Computed values

The point defect W_Al in aluminum nitride (charge +1, spin 1, about C3v symmetry, nucleus: N with 4 Al at 1.86 to 1.90 Å, 4.23 Å from the atom with the most spin, mean of 6 alike) was studied in HSE06, where its smallest-magnitude principal value of the ¹⁴N hyperfine tensor equals 0.38 MHz, its ¹⁴N HFC principal value Aii (second largest in magnitude) equals 0.42 MHz, its largest-magnitude principal value of the ¹⁴N hyperfine tensor equals 0.72 MHz and its part of the ¹⁴N hyperfine constant a_iso due to core-electron spin polarization equals -0.04 MHz.